Ba3TaNbCrO9 (space group P3m1) was studied in SevenNet-0 (machine-learned potential) (remark: doubtful: the cell and its end members may not have kept one structure), where its excess enthalpy over a mechanical mixture of P3̄m1 Ba₃Ta₂CrO₉ and P3̄m1 Ba₃Nb₂CrO₉ equals 1.408 meV per atom.